Calculated properties

| Crystal | Space group | Case | Theory | Result |
|---|---|---|---|---|
| PdCu3 intermetallic | I4/mmm, no. 139 | - | r2SCAN meta-GGA | density of electronic states g(E) within roughly 0.2 eV on either side of the Fermi level 0.315 states/eV per atom; ⟨vF⟩ 8.348 10⁵ m/s |
| Ag | Fm-3m | (311) surface, 15.9 Å film | SCC-DFTB (tight binding) | density of electronic states g(E) within roughly 0.2 eV on either side of the Fermi level 0.326 states/eV per atom |
| strontium palladium manganese germanide SrPdMnGe2 | I-4m2, no. 119 | - | r2SCAN meta-GGA | density of electronic states g(E) within roughly 0.2 eV on either side of the Fermi level 0.384 states/eV per atom; spin polarisation in the vicinity of the Fermi level 29.56 %; largest local magnetic moment (spin contribution) 3.689 μB |
| MgAg8Sn2 intermetallic | C2/m, no. 12 | (100) facet, film thickness 14.6 Å | HSEsol | density of electronic states g(E) within roughly 0.2 eV on either side of the Fermi level 0.244 states/eV per atom |